- PtZrTiS6, sheet: PW91 electron affinity (EA) 5.29 eV